TaN (tantalum nitride) (Fm-3m), stretched along [111], otherwise unconstrained
functional: r²SCAN
remark: in r2SCAN the structure is unstable, or nearly so, even before it's strained
smallest tantalum–nitrogen separation at maximum stress between atoms that were neighbours at zero strain: 2.54 Å
maximum Ta–N bond length at peak stress (bonds as defined in the unstrained crystal): 2.54 Å